BEEF-vdW gives a neutral F interstitial (Fᵢ) in Cd₄Hg₂SSe₅ [R3] (pure-element reservoirs, 24-atom supercell) (remark: doubtful: it includes the strain energy of another functional's geometry) a formation energy of -1.67 eV.
BEEF-vdW gives the BaIrO₆Pd(112̄0) surface [P312] (thickness t = 10.5 Å) a density of states within about 0.2 eV of the Fermi level of 0.702 states/eV per atom and a largest spin moment on one atom of 0.001 μB.
r2SCAN meta-GGA predicts that a neutral Ne interstitial (Neᵢ) in Pd₂Se₃Sn [P3̄] (periodic cell with 36 atoms) has a density of states within about 0.4 eV of the Fermi level of 0.472 states/eV per atom.
r2SCAN meta-GGA predicts that substitutional Cd on the Sr site (Cd_Sr) in tetragonal CuO₂Sr (1 out of 8) has a density of states within about 0.4 eV of the Fermi level of 0.176 states/eV per atom.
HSE06 hybrid DFT gives a neutral Sb antisite on the As site (Sb_As) in ordered In₀.₅Ga₀.₅As₀.₅Sb₀.₅ [Pmn2₁] (periodic cell with 32 atoms) a calculated gap between filled and empty levels of 0.087 eV.
optB88-vdW predicts that the Cu₃In₂Pd₄(0 1 0) surface [C2/m] (thickness t = 4.0 Å) has a work function of 4.73 eV.
vdW-DF2 gives a neutral Sn monovacancy (V_Sn) in Ca₂SnZn [P4/mmm] (pure-element reservoirs, 32-atom supercell) (remark: doubtful: it includes the strain energy of another functional's geometry) a formation energy of 1.22 eV.
BEEF-vdW gives substitutional Mg on the Zn site (Mg_Zn) in Co₂ZnZr [P4/mmm] (1 out of 8) (remark: doubtful: it includes the strain energy of another functional's geometry) a substitution energy of 0.42 eV.
GGA-PBEsol gives Ti5NbCo4 [P4/mmm] a magnetic moment of 0.20 μB/atom.
r2SCAN meta-GGA gives a neutral Ti antisite on the Ir site (Ti_Ir) in IrMoTiZr [F4̄3m] (periodic cell with 32 atoms) a mean outward shift of the defect site's first shell of neighbours of 0.053 Å and a largest shift of a host atom of 0.059 Å.
HSE06 hybrid DFT gives Pb substituting for Si in CaAl2Si2 [P63/mmc] (1 in 12) a substitution energy of 0.79 eV.
r2SCAN meta-GGA gives a neutral Ti vacancy (site 2 of 3) in HfTi3VN5 [Cm] (30-atom cell) (remark: doubtful: the cells may be in different spin or electronic states, so their differences needn't come from the stated change) a density of states within about 0.4 eV of the Fermi level of 0.270 states/eV per atom and a net spin moment of the cell of 4.021 μB.
r2SCAN meta-GGA predicts that the Mo₂RhV₃(1 1 0) surface [P4/mmm] (thickness t = 6.4 Å) has a mean distance to the nearest neighbour of 2.552 Å, a distance between the film's outermost nuclei of 4.263 Å and a shortest distance between two atoms of 2.503 Å.
GGA-PBEsol gives a neutral Al-on-Fe antisite (site 1 of 3) in Fe2Pt3Al [Cmmm] (36-atom cell, from the pure elements) a formation energy of -1.88 eV.
r2SCAN meta-GGA predicts that substitutional In on the Cu site (In_Cu) (site 2 of 2) in enargite-type Cu₃S₄Sb (1 out of 12) (remark: doubtful: the average over energy may be far from the value at the Fermi level itself, and can even change the other way) has a density of states within about 0.4 eV of the Fermi level of 0.292 states/eV per atom.
r2SCAN meta-GGA predicts that a neutral Ga antisite on the Pt site (Ga_Pt) (site 3 of 3) in Ga₃La₂Pt₄Y [C222] (periodic cell with 30 atoms) has a density of states within about 0.4 eV of the Fermi level of 0.587 states/eV per atom.
GGA-PBEsol predicts that Y2SbTe [R-3m] has a density of states within about 0.4 eV of the Fermi level of 0.393 states/eV per atom.
r2SCAN+SOC predicts that LaAuGa2 [Cmcm] has a density of states within about 0.4 eV of the Fermi level of 0.320 states/eV per atom.
HSE06 hybrid DFT gives the FeGe₂MnY(1 0 0) surface [I4̄m2] (thickness t = 7.8 Å) a calculated band gap of 0.00 eV.
r2SCAN+SOC predicts that substitutional Ba on the La site (Ba_La) (12-fold site) in BiCu₂La₅ [I4/mcm] (1 out of 20) (remark: doubtful: the cells may differ in a second way, such as a distortion that only some of them made, so their differences needn't come from the stated change) has a density of states within about 0.4 eV of the Fermi level of 1.048 states/eV per atom.
r2SCAN+rVV10 predicts that RhTi₂W [P4/mmm] has a volume of 15.1 Å³/atom.
r2SCAN+rVV10 gives the (0 1 0) surface plane of NaNiO₂ (sodium nickelate) [P2₁/c] (thickness t = 13.5 Å) a magnetic moment of 0.25 μB/atom.
r2SCAN meta-GGA gives Ga₂Ni₅Pt₂ [C2/m] a volume of 12.2 Å³/atom.
optPBE-vdW gives substitutional B on the C site (B_C) in AlCY₃ [Pm3̄m] (1 out of 8) a substitution energy of 1.69 eV.